r²SCAN gives the (100) surface of Lu2Mo4O15 in P21/c a surface energy of 0.44 J/m2. r²SCAN predicts that the (001) surface of Zr2NiGa3 in Cm (ISPIN = 1) has a surface energy of 1.73 J/m2. r²SCAN predicts that the (131) surface of Rh2HfSi in Cmcm has a surface energy of 2.02 J/m2. r²SCAN gives the (100) surface of Gd3Si2O8Br in Ima2 (remark: perhaps lowered by a distortion) a surface energy of 1.00 J/m2. r²SCAN predicts that the (2-1-12) surface of Cr2Se3 in P-31c has a surface energy of 0.67 J/m2. r²SCAN predicts that the (001) surface of Ca3SiO in Pnma has a surface energy of 0.84 J/m2. r²SCAN gives the (110) surface of Ni5Os2 in C2/c (ISPIN = 1) a surface energy of 2.74 J/m2. r²SCAN gives the (001) surface of NaMgAl3 in I-4m2 a surface energy of 0.49 J/m2.